DFT results

| Formula | Space group | Functional | Remark | Energy of mixing from Ta2CrFe3 and Ta2CrRu3 in the R-3m structure [meV/atom] |
|---|---|---|---|---|
| Ta2CrFe2Ru | C2/m | r²SCAN | doubtful: the cell and its end members may not have kept one structure | -18.75 |
| Ta2CrFeRu2 | C2/m | SevenNet-l3i5 (machine-learned potential) | doubtful: the cell and its end members may not have kept one structure | 2.973 |